Calculated properties

r²SCANh run on rock-salt KCl (Fm-3m) finished: static dielectric constant ε0 = 4.7 [measured: static permittivity 4.68 (temperature doubtful, printed as about 20 K)]